{"compound": "In3GaS4", "space_group": "P3m1", "method": "PBE+D3(BJ)", "E_form [eV/atom]": -0.60}
{"compound": "Ge₃C", "space_group": "#156", "method": "rSCAN", "remark": "doubtful: it includes the strain energy of another functional's geometry", "E_form [eV/atom]": 0.55}
{"compound": "Au₆GaAlF₁₂", "space_group": "#166", "method": "PET-MAD-S 1.6 (machine-learned potential)", "E_form [eV/atom]": -1.52}
{"compound": "ordered HgTe₀.₅S₀.₅", "space_group": "#8", "method": "rev-vdW-DF2", "remark": "doubtful: it includes the strain energy of another functional's geometry", "E_form [eV/atom]": -0.10}